{"formula": "bare Ru(0001) surface", "case": "reaction [C2H5S]* + HfCl4 → Cl* + [C2H5S]HfCl3 at a full inhibitor layer of ethanethiol (bound by EtSH → C2H5S* + ½ H2; 6.3 per nm²), slab cell with a surface area of 1.57 nm²", "xc": "rev-vdW-DF2//r2SCAN+rVV10", "remark": "not checked against measurements", "reaction energy (from the separated reactants to the separated products) [eV]": 0.98}
{"formula": "loss of a C atom from COH* to the Mo(110) surface, leaving OH* + C*", "xc": "r2SCAN+rVV10//rev-vdW-DF2", "remark": "not checked against measurements", "reaction energy (each species adsorbed separately) [eV]": -1.63}